Computed values

Compound, Space group, System, lab value, Theory, Remark, Average electron effective mass [m_e]
ZrSiC2, P3m1, -, -, WC, -, 0.53
Zr₂CaSrO₆, Cmmm, -, -, PBEsol, -, 0.52
CdAlInO₄, R3m, lattice parameters set to InAlZnO₄ values, -, SCAN, -, 0.30
Mo₂Se₃Te, Imm2, (010) in-plane biaxial strain of +1.5%, -, r2SCAN+D3(BJ), -, 0.65
GeSiO₄, P2₁, "(100) in-plane biaxial strain of -3.6%, no out-of-plane cell relaxation", -, PBE+D3, -, 0.57
Ti₃SrBa₂O₉, P4mm, (001) in-plane biaxial strain of -2.4%, -, revPBE, -, 0.70
ScAl3O6, P-3m1, -, -, LDA, -, 1.87
Zn3SiO5, R3m, -, -, PBE, -, 0.29
Sn₂Ge₃SiN₈, C2, (001) in-plane biaxial strain of +2.4%, -, PBE+D3, -, 0.16
rock-salt potassium bromide, Fm3̄m, at a pressure of 4 GPa, "KBr (Fm-3m) at ambient pressure: electron mass = 0.7 m_e (polaron, cyclotron resonance)", PBE+D3(BJ), -, 0.35
SnTiBa₂O₆, P4/mmm, at a pressure of 6 GPa, -, r²SCAN, doubtful, 0.72
strontium aluminum tantalate, P4/mmm, (001) in-plane biaxial strain of +0.5%, -, r²SCAN, doubtful, 0.44
MgSiAs2, Pna21, -, -, GLLB-SC, -, 0.41
GaAlIn₂O₆, R3, "(0001) in-plane biaxial strain of -3%, no out-of-plane cell relaxation", -, PBE+D3, -, 0.24
MoWSTe₂Se, Pmn2₁, (010) in-plane biaxial strain of +2.4%, -, PBE+D3(BJ), -, 0.67
Be₂K₂AsSb, P6̄m2, -, -, LDA, -, 0.42